When the reaction O-H* + Hf(OEt)4 → O-Hf(OEt)3* + EtOH (first ligand exchange) on hydroxylated α-cristobalite SiO₂(101) with 4.9 single silanols per nm² (lateral cell area of 1.63 nm²) is calculated with r²SCAN+rVV10 (remark: not checked against measurements), the adsorption energy before reaction (negative if bound) is -1.75 eV, the reaction energy from separated reactants to separated products is -1.26 eV, the reaction energy from separated reactants to separated products, best site found is -1.34 eV, the product-complex energy relative to the separated reactants (products adsorbed, not yet desorbed) is -2.26 eV and the desorption energy of the gas-phase product is 1.00 eV. When the reaction SiH2Cl2(g) → SiHCl2* + H* (dissociative adsorption; SiHCl2 goes to the Si atom and H to the C atom) at an atom of a step's edge and the lower terrace's nearest (bare Si and bare C) on 4H-SiC(000-1) with bilayer-height steps and H termination away from the reaction site (lateral cell area of 2.62 nm²) is calculated with rev-vdW-DF2//r²SCAN+rVV10 (remark: not checked against measurements), the adsorption energy before reaction (negative if bound) is -0.38 eV and the energy change on going from the separated reactants to the product is -3.52 eV. When the etch step (*Ge)2GeF2 + HF(g) → (*Ge)GeF3 + *GeH (HF breaking the Ge-Ge back bond; once the site has reacted with 1 HF) on H-terminated Si₀.₅Ge₀.₅(100)-(2×1) surface with one H per dimer atom (A = 1.22 nm² per surface cell) is calculated with RPBE//r²SCAN+rVV10 (remark: not checked against measurements; one random arrangement of the alloy), the adsorption energy before reaction (negative if bound) is -0.14 eV and the energy change from the separated reactants to the product is 0.24 eV. We ran RPBE//r²SCAN+rVV10 on the reaction BH3(g) + H* → BH2* + H2(g) (exchange with a surface group; the two bonds swap partners) at a surface Si atom on H/Si(111) (lateral cell area of 1.15 nm²) (remark: not checked against measurements) and found that its adsorption energy before reaction (negative if bound) is -0.43 eV and its reaction energy from separated reactants to separated products is 0.15 eV. When the ligand transfer F* + AlCl(CH3)2 → CH3* + AlFCl(CH3), which hands CH3 to a top Al atom (originally bonded to 2 O and 2 F) on fluorinated α-Al2O3(0001), with 10.2 F per nm² (1.37 nm² cell) is calculated with HSE06-D3(BJ)//r²SCAN+rVV10 (remark: not checked against measurements; the starting site has a lower form), the adsorption energy before reaction (negative if bound) is -1.68 eV, the reaction energy from the separated reactants to the separated products is -0.31 eV, the final-state energy before desorption, relative to the separated reactants is -1.44 eV and the desorption energy of the volatile product is 1.13 eV. We ran rev-vdW-DF2//r²SCAN+rVV10 on the etch step (*N)SiF3 + NH3(g) → *NH + SiF3(NH2)(g) (NH3 breaking the last Si-N back bond; once the site has reacted with 2 HF) on β-Si₃N₄(0001) surface with 6.0 NH₂ and 6.0 NH groups per nm² (A = 1.50 nm² per surface cell) (remark: not checked against measurements) and found that its adsorption energy before reaction (negative if bound) is -0.56 eV, its reaction energy from the separated reactants to the separated products is 0.10 eV and its overall reaction energy at the most favorable site found, separated reactants to separated products is -0.02 eV. We ran HSE06-D3(BJ)//r²SCAN+rVV10 on the reaction SiCl4(g) + H* → SiCl3* + HCl(g) (exchange with a surface group; the two bonds swap partners) at a surface Ge atom on H/Ge(111) (lateral cell area of 1.25 nm²) (remark: not checked against measurements) and found that its adsorption energy before reaction (negative if bound) is -0.39 eV, its reaction energy from separated reactants to separated products is 0.07 eV, its product-complex energy relative to the separated reactants (products adsorbed, not yet desorbed) is -0.17 eV and its desorption energy of the gas-phase product is 0.24 eV. When the etch step CH3F(g) → CH3 (on 1 O) + F (on 1 W) (CH3F breaking its C-F bond) on bare (001) surface of monoclinic WO₃ (A = 1.08 nm² per surface cell) is calculated with r²SCAN+rVV10 (remark: not checked against measurements), the adsorption energy before reaction (negative if bound) is -0.79 eV and the energy change from the separated reactants to the product is -0.86 eV. When the etch step *AsH + HBr(g) → Br (on 2 Ga) + *AsH-H (HBr splitting its H-Br bond) on GaAs(100)-(2×2), ending in As dimers with one H each (A = 1.28 nm² per surface cell) is calculated with rev-vdW-DF2//r²SCAN+rVV10 (remark: not checked against measurements), the adsorption energy before reaction (negative if bound) is -0.32 eV and the energy change from the separated reactants to the product is -0.86 eV. When the etch step HCl(g) → Cl (on 1 Hf) + H (on 1 O) (HCl splitting its H-Cl bond, starting over Hf and O) on monoclinic HfO₂(001) with 7.6 bridging OH nm⁻² (A = 1.06 nm² per surface cell) is calculated with RPBE//r²SCAN+rVV10 (remark: not checked against measurements), the adsorption energy before reaction (negative if bound) is 0.08 eV and the energy change from the separated reactants to the product is -0.73 eV. We ran RPBE//r²SCAN+rVV10 on the reaction SiHCl3(g) → SiHCl2* + Cl* (dissociative adsorption; SiHCl2 goes to the P atom and Cl to the Si atom) at the two atoms of one dimer (bare Si and bare P) on H-terminated Si(001)-(2×1) except at the reaction site (lateral cell area of 2.36 nm²) (remark: not checked against measurements) and found that its adsorption energy before reaction (negative if bound) is 0.26 eV and its energy change on going from the separated reactants to the product is 0.26 eV.